First-principles data

La2Y4Li5Cu (I4/mmm, no. 139) by DFT-PBEsol -> E_f 0.10 eV/atom
Sr4MgZn3Ge4 (C2/m, no. 12) by DFT (r2SCAN) -> E_f -0.60 eV/atom
MgPb2Sn2Se5 (R3m) by DFT (r2SCAN) -> E_f -0.69 eV/atom
PtPdV6Si4 (Pm, no. 6) by DFT-PBEsol -> E_f -0.48 eV/atom